Simulation summary

Formula  Case  Method  Ti-I bond length in the transition state (breaking bond) [angstrom]  Forming I-Al bond distance at the TS [angstrom]  Transition-state imaginary-mode wavenumber with immobile slab atoms, sign dropped [cm⁻¹]  net Bader charge of the adsorbate at the transition state [e]  E_ZPE(TS) − E_ZPE(IS) [eV]
reaction TiI4* + Al* → TiI3* + AlI* on Al-terminated γ-TiAl(110) precovered with 17.5 Al per nm²  1.37 nm² cell  rev-vdW-DF2  3.58  3.83  28  -1.56  -0.01